Al,Ta-codoped polar orthorhombic Hf0.5Zr0.5O2 (Pca2₁) with 6.25% Al and 6.25% Ta on the cation sites, polar-phase (001) in-plane lattice, ε_∥ = -2%, this phase in its lowest-energy epitaxial orientation, single quasirandom Hf14Zr14Al2Ta2O64 supercell by r2SCAN meta-GGA (remark: not checked against measurements) => smallest pseudocubic lattice constant 4.910 Å, intermediate pseudocubic lattice constant 5.168 Å, maximum pseudocubic lattice parameter 5.287 Å
monoclinic ZrO2 in No. 14, complex of a substitutional magnesium impurity at the zirconium site and a substitutional fluorine impurity at the oxygen site (Mg_Zr–F_O), charge 0, spin 1/2, on the O site with 3 Zr at a mean 2.09 Å, about C1 symmetry, nucleus: O with 2 Zr at 2.01 to 2.02 Å and 1 Mg at 2.15 Å, 2.73 Å from the atom with the most spin by HSE06 hybrid DFT (remark: this charge is never the stable one) => isotropic ¹⁷O hyperfine constant A_iso -5.42 MHz, ¹⁷O dipolar hyperfine coupling T (A∥ = a_iso + 2T) -5.53 MHz, ¹⁷O NQCC 0.96 MHz, quadrupole asymmetry parameter 0.39, local spin population from Voronoi analysis 0.030 electrons, net s-electron spin within the atom's projector augmented-wave sphere 0.001 electrons
ordered Hf0.5Zr0.5O2 in No. 7, substitutional rhodium impurity at the hafnium site (Rh_Hf), polar orthorhombic phase, Hf and Zr in alternate (001) planes, charge 0, spin 1/2, about C1 symmetry, nucleus: Rh with 6 O at 1.94 to 2.09 Å, part of the defect and with the most spin by DD-PBE0 on HSE06 geometries (remark: transition-metal guests' couplings missed their lab check; the orbital term is left out, and may be large) => isotropic ¹⁰³Rh hyperfine coupling a 41.0 MHz, anisotropic ¹⁰³Rh hyperfine constant b (A∥ = a + 2b) 23.2 MHz
the aqueous cleavage of the Si-O bond of Si(OH)3-OSiH3 (a cluster model of SiO2) by H3PO4, 6 further explicit waters, etchant at 1 mol/L, associative path by ωB97M-V/C-PCM//B3LYP-D4 (remark: this method missed its lab check) => ΔG_RC relative to isolated reactants (T = 25 °C) 19.8 kJ mol⁻¹, Gibbs free energy change at 25 °C from the separated reactants to transition state 1 (Si-O bond-forming step) 66.5 kJ mol⁻¹, Gibbs free energy of the first intermediate (adduct) relative to the separated reactants at 25 °C 61.0 kJ mol⁻¹, Gibbs free energy of TS3 (Si-O bond cleavage) relative to the separated reactants at 25 °C 72.8 kJ mol⁻¹, ΔG_PC relative to isolated reactants (T = 25 °C) 48.3 kJ mol⁻¹
hexagonal Ti2AlC in No. 194, vacancy-mediated migration of niobium, on the Al sublattice, in a pair with one Al vacancy by r2SCAN meta-GGA => Bader charge of Nb in the lowest-energy configuration -0.72 e, μ(Nb) in the lowest-energy state 0.01 μ_B, defect relaxation volume in the ground state -0.3 Å3, d_min(Nb-Ti) in the lowest-energy configuration 2.75 Å, d_min(Nb-Al) in the lowest-energy configuration 2.88 Å
cubic Mo in No. 229, brittle cleavage along a (100) sheet of Au solutes occupying Mo lattice sites, gold sheet concentration 2.52/nm², equivalent to 1 in every 4 primitive planar cells, neutral supercell, split at an interlayer distance of 1.58 Å by RPBE on rescaled r²SCAN geometries (remark: the same calculation in r2SCAN missed its lab check; may be of another magnetic state) => relaxed ΔW_sep per Au atom (bulk-to-surface E_seg, negative if embrittling) -2.75 eV, relative shift of the relaxed separation work from the pure-crystal value -18.3 %
wurtzite AlN, complex of a native nitrogen interstitial and a native nitrogen interstitial (N_i–N_i), charge -1, spin 1/2, about C1 symmetry, nucleus: Al with 5 N at 1.90 to 2.00 Å, 1.91 Å from the atom with the most spin by HSE06 hybrid DFT (remark: the isotropic part lacks core polarization) => a_iso(²⁷Al) 9.67 MHz, ²⁷Al anisotropic hyperfine constant b (A∥ = a + 2b) 3.90 MHz
InSb (F-43m) with Te replacing 6.25% of the Sb atoms (9.0×10²⁰ cm⁻³), periodically repeated neutral impurity, at the pure host's r2SCAN+rVV10 lattice constants, SOC not included by r2SCAN meta-GGA (remark: not checked against measurements) => rigid-band Fermi level above the CBM of the pristine host at the same electron density 1.082 eV, Fermi-level density of states N(E_F) for the same number of electrons in rigid host bands 4.1e+21 per eV per cm³
orthorhombic HfO2 in No. 29, complex of hydrogen at an interstitial site and a substitutional titanium impurity at the hafnium site (H_i–Ti_Hf), charge +2, spin 1/2, about C1 symmetry, nucleus: O with 1 Ti at 2.07 Å, 2 Hf at 2.16 to 2.31 Å and 1 O at 2.23 Å, with the most spin by HSE06 hybrid DFT (remark: the electron may be partly the host's own) => net p-electron spin within the atom's projector augmented-wave sphere 0.448 electrons
C-type Sc2O3, cobalt at an interstitial site (Co_i), in the most stable geometry along its diffusion pathway by DFT (PBEsol) (remark: not checked against measurements) => defect relaxation volume in charge state +1 at E_F = E_VBM 5.8 Å3, relaxation volume ΔV_rel of the +1 charge state, Fermi energy at the conduction band edge 6.8 Å3
one yttrium atom on free-standing monolayer 1H-MoTe2 with oxygen in place of one tellurium of the upper face by rev-vdW-DF2 on r²SCAN+rVV10 geometries (remark: the same calculation in r2SCAN+rVV10 missed its lab check; at its deepest site the atom has taken the place of one Mo, which it pushed off) => depth of the deepest binding site below the free-atom energy (positive if bound) 4.24 eV, energy of the most strongly bound site measured from the adatom state on the pristine sheet -2.35 eV
amorphous In-Zn oxide (In:Zn = 1:5), O atom (bonded to 4 Zn; 2.61 Å from the defect) at an O vacancy with one H 2.6 Å away (charge +1; as H on metal; the missing O was bonded to 1 In and 3 Zn; the metals nearest to the vacant site are Zn at 2.4 Å, Zn at 2.6 Å, Zn at 2.7 Å, In at 2.9 Å and Zn at 3.1 Å) by LAK on r²SCAN geometries (remark: such values missed their lab check; a learned potential made the glass; includes a lasting rearrangement of the glass) => electric quadrupole coupling constant C_Q of the O-17 nucleus -2.46 MHz
reaction Ru(CH2CHCH2)2(cod)* + H* → Ru(CH2CHCH2)(cod)* + CH3CHCH2* on Ru(0001) precovered with 10.1 H per nm², 1.59 nm² cell, cod: 1,5-cyclooctadiene by rev-vdW-DF2 (remark: this method missed its lab check on clean surfaces' barriers; the search may have missed a lower arrangement of the layer; only an estimate, as no saddle converged) => transition-state energy relative to the separately adsorbed reactants 1.29 eV
SiO2 layer on the 4H-SiC(1-100) surface, Si atom (bonded to 4 O at 1.58 to 1.81 Å; 3.9 Å from the defect's centre; 3.0 Å into the amorphous SiO2 from the interface) at an O vacancy (charge +1; spin moment 1 μB; 4.6 Å into the amorphous SiO2 from the interface) in a stack by r²SCAN ΔSCF on HSE06 geometries (remark: atoms' shifts narrowly missed their lab check; one small model of the interface; the mean of any spin-split line; atoms move off their sites; the frozen core made Si's shifts 12% too large in test molecules; not converged with the cell's size) => Si 2p core-level shift (CLS) referenced to the same atom in the defect-free cell 0.80 eV
adsorbate-free Ta(110) surface, ordered monolayer of the phosphonic acid C4H11O3P (R-PO(OH)2 → RPO3* + H2, R = butyl), 2-molecule cell, 3.72 molecules/nm² by rev-vdW-DF2 (remark: this kind of calculation missed its lab check; such changes were mostly too negative) => work-function modification Δϕ due to the coating -2.65 eV
H3PO4-assisted aqueous-phase reaction GeH2(OH)-GeH3 + H2O (Ge–Ge cleavage, Ge cluster model), 3 additional explicit water molecules, 1 M etchant, direct pathway without adduct formation by r²SCAN-D4/SMD//B3LYP-D4 (remark: this method missed its lab check; the change with temperature is unreliable; ωB97M-V's barriers for Ge and SiGe are far above those from measured etch rates) => base-10 logarithm of the per-bond Eyring rate in s⁻¹ at 80 °C and an etchant concentration of 1 mol L⁻¹ -10.2, base-10 logarithm of the per-bond Eyring rate in s⁻¹ at 160 °C and an etchant concentration of 1 mol L⁻¹ -7.8